DFT results

Within r2SCAN meta-GGA, MgBeTe2 [I-42d] is found to have a K_0 of 47 GPa.
Within r2SCAN+U+rVV10, NaSmCoWO6 [P21] is found to have a K_0 of 149 GPa.